At the PET-OMat-S (machine-learned potential) level, Rh4W (I4/m, No. 87) (keeping the CrRh4 lattice) shows a lowest optical-branch frequency at the BZ center (negative for an imaginary mode) of 150.4 cm⁻¹. According to HSE06+D3, BrInS (C2/m, No. 12) has a calculated E_g^dir of 3.044 eV. According to DFT (PBEsol), CdS4Se2Zn5 (P3m1, No. 156) (shear strain of +1.12% between the [11-20] and [1-100] directions) has a lowest optical-branch frequency at the BZ center (negative for an imaginary mode) of 28.83 cm⁻¹. At the SevenNet-l3i5 (machine-learned potential) level, MgPb3S4 (C2/m, No. 12) shows a B_0 of 52 GPa. At the PET-OMat-S (machine-learned potential) level, F6MoPb (R-3, No. 148) (remark: without LO-TO splitting) shows a maximum zone-center phonon frequency (no LO-TO splitting) of 561 cm⁻¹. At the PBEsol+D3(BJ) level, C6N4 (P21/c, No. 14) shows a calculated E_g^dir of 2.176 eV. According to DFT (PBEsol), GeLaNPd (P4/nmm, No. 129) has an E_f of -1.0 eV per atom. According to HSE06+D3(BJ), C2ClNO (P-1, No. 2) (under 1.5 GPa pressure) has a calculated E_g of 4.8 eV. At the PET-OMat-S (machine-learned potential) level, AlF6Y (Fm-3m, No. 225) shows a B_0 of 93 GPa. At the r2SCAN meta-GGA level, Al3InP3Sb (Pmm2, No. 25) (under biaxial strain of +3% in the (001) plane, other dimensions fixed) shows a lowest optical-branch frequency at the BZ center (negative for an imaginary mode) of 68.98 cm⁻¹. At the r2SCAN meta-GGA level, Cs2OsO2F4 (C2/m) shows a mean atomic volume of 19 Å3/atom. At the r2SCAN meta-GGA level, Ag2BaCaCd2 (P-3m1, No. 164) (keeping the BaCaAu2Ag2 lattice) (remark: doubtful) shows an unscreened plasma frequency along c of 2.749 eV and a product of resistivity and electron mean free path along the c direction of 31.02 10⁻¹⁶ Ω m².